DFT results

GGA-PBEsol gives Mg2Zn2S3Te (P3m1) (remark: without LO-TO splitting) a highest-frequency Γ mode without LO–TO splitting of 387 cm-1.
r2SCAN meta-GGA predicts that Cu2Na2Te4Zr (C2/m) (remark: without LO-TO splitting) has a highest-frequency Γ mode without LO–TO splitting of 194 cm-1.
r2SCAN meta-GGA gives Br6KNaPb2 (R3) (ε_[1-100] = +2.4%, uniaxial) (remark: without LO-TO splitting) a highest-frequency Γ mode without LO–TO splitting of 145 cm-1.
HSE12s predicts that HfMgPtZn (F-43m) (under biaxial strain of +1.5% in the (001) plane, other dimensions fixed) (remark: without LO-TO splitting) has a highest-frequency Γ mode without LO–TO splitting of 261 cm-1.
GGA-PBEsol predicts that AuCu2 (Immm) (remark: without LO-TO splitting) has a highest-frequency Γ mode without LO–TO splitting of 204 cm-1.
GGA-PBEsol predicts that O4WZn (P2/c) (remark: without LO-TO splitting) has a highest-frequency Γ mode without LO–TO splitting of 880 cm-1. In experiments on O4WZn (P2/c), the highest zone-centre phonon is 906.9 cm⁻¹ (wolframite, 298 K, highest Raman-active mode, Ag; infrared modes not listed, Raman spectroscopy).
r2SCAN meta-GGA predicts that LaO2 (C2/m) (remark: without LO-TO splitting) has a highest-frequency Γ mode without LO–TO splitting of 869 cm-1.
HSE06 hybrid DFT predicts that Co2CuNb (Fm-3m) (under biaxial strain of +1.5% in the (001) plane, other dimensions fixed) (remark: without LO-TO splitting) has a highest-frequency Γ mode without LO–TO splitting of 241 cm-1.
PET-OMat-S (machine-learned potential) predicts that Cu2AlGaTe4 (I-4) (remark: without LO-TO splitting) has a highest-frequency Γ mode without LO–TO splitting of 292 cm-1.
BEEF-vdW predicts that Au2SbSn (R-3m) (remark: without LO-TO splitting) has a highest-frequency Γ mode without LO–TO splitting of 98 cm-1.
PET-OMAD-S (machine-learned potential) predicts that marcasite-type FeSe2 (Pnnm) (at 4 GPa) (remark: without LO-TO splitting) has a highest-frequency Γ mode without LO–TO splitting of 322 cm-1.
HSE06 hybrid DFT gives Cd2HgMgSe4 (I-42m) (biaxially strained by +1.2% in the (001) plane) (remark: without LO-TO splitting) a highest-frequency Γ mode without LO–TO splitting of 271 cm-1.
HSE06 hybrid DFT gives RhTa5 (P4/mmm) (biaxially strained by -2% in the (001) plane) (remark: without LO-TO splitting) a highest-frequency Γ mode without LO–TO splitting of 198 cm-1.
MACE-MPA-0 (machine-learned potential) predicts that AuInSb (R-3m) (remark: without LO-TO splitting) has a highest-frequency Γ mode without LO–TO splitting of 118 cm-1.
rVV10 predicts that SSe3TaW (Pm) (biaxially strained by -0.75% in the (001) plane) (remark: without LO-TO splitting) has a highest-frequency Γ mode without LO–TO splitting of 347 cm-1.
PET-OMat-S (machine-learned potential) predicts that NbRh4Sc (F-43m) (remark: without LO-TO splitting) has a highest-frequency Γ mode without LO–TO splitting of 323 cm-1.
GGA-PBEsol gives Cu3Se2TaTe2 (Cmm2) (remark: without LO-TO splitting) a highest-frequency Γ mode without LO–TO splitting of 273 cm-1.
GGA-PBEsol predicts that Co2Ge2Ni (P3m1) (remark: without LO-TO splitting) has a highest-frequency Γ mode without LO–TO splitting of 352 cm-1.
GGA-PBEsol predicts that Au4Co3 (I4/mmm) (remark: without LO-TO splitting) has a highest-frequency Γ mode without LO–TO splitting of 252 cm-1.
Stillinger-Weber (force field) predicts that S2Te3Zn5 (R3m) (remark: without LO-TO splitting) has a highest-frequency Γ mode without LO–TO splitting of 413 cm-1.
GGA-PBEsol predicts that Ag2BaCaF2Te2 (P4mm) (under 2 GPa) (remark: without LO-TO splitting) has a highest-frequency Γ mode without LO–TO splitting of 262 cm-1.
GGA-PBEsol gives Ga2In5P3Sb4 (R3m) (remark: without LO-TO splitting) a highest-frequency Γ mode without LO–TO splitting of 307 cm-1.
DFT-LDA predicts that CaSnTe2 (P4/mmm) (remark: without LO-TO splitting) has a highest-frequency Γ mode without LO–TO splitting of 180 cm-1.
GGA-PBEsol predicts that Ir2Sn2Zn (P-3m1) (remark: without LO-TO splitting) has a highest-frequency Γ mode without LO–TO splitting of 194 cm-1.
GGA-PBEsol gives Pd2B (Pnnm) (remark: without LO-TO splitting) a highest-frequency Γ mode without LO–TO splitting of 591 cm-1.
r2SCAN meta-GGA gives NbS (I41md) (remark: without LO-TO splitting) a highest-frequency Γ mode without LO–TO splitting of 378 cm-1.
rigid-ion Morse (force field) predicts that BaSr2MgSi2O8 (P-3m1) (on the lattice of BaCa2MgSi2O8) (remark: without LO-TO splitting) has a highest-frequency Γ mode without LO–TO splitting of 984 cm-1.
r2SCAN meta-GGA predicts that SSc4Se3Te2 (C2) (remark: without LO-TO splitting) has a highest-frequency Γ mode without LO–TO splitting of 291 cm-1.
r2SCAN meta-GGA predicts that Ag2Rh3Sb (P-3m1) (biaxially strained by -2.4% in the (0001) plane) (remark: without LO-TO splitting) has a highest-frequency Γ mode without LO–TO splitting of 234 cm-1.
CHGNet 0.3.0 (machine-learned potential) gives CNi2 (I4/mcm) (under 8 GPa) (remark: without LO-TO splitting) a highest-frequency Γ mode without LO–TO splitting of 463 cm-1.
SevenNet-l3i5 (machine-learned potential) predicts that Pt3V2Zn (P4/mmm) (remark: without LO-TO splitting) has a highest-frequency Γ mode without LO–TO splitting of 275 cm-1.
optB88-vdW predicts that InS2Sc (R-3m) (remark: without LO-TO splitting) has a highest-frequency Γ mode without LO–TO splitting of 310 cm-1.